{"compound": "3C-SiC", "space_group": "F-43m", "system": "B on C's site, in its lowest form at each charge", "method": "HSE06", "remark": "the spin is unsure; it may have changed its form; not checked against measurements", "ε(+1/0) − E_VBM for the lowest-energy orientation under [110] uniaxial stress at -1% strain [eV]": 0.072}
{"compound": "Si", "system": "substitutional gold atom (AuSi), most stable configuration of each charge state", "method": "HSE06", "remark": "the spin is unsure; it may have changed its form", "ε(0/-1) − E_VBM for the lowest-energy orientation under [110] uniaxial stress at -1% strain [eV]": 0.587}
{"compound": "BN", "space_group": "F-43m", "system": "B on N's site, in its lowest form at each charge", "method": "HSE06", "remark": "it may have changed its form; not checked against measurements", "ε(-1/-2) − E_VBM for the lowest-energy orientation under [110] uniaxial stress at -1% strain [eV]": 3.906}